With DFT (r2SCAN), we obtain for V on CdSe(0001) an interface energy of 0.0447 J/m².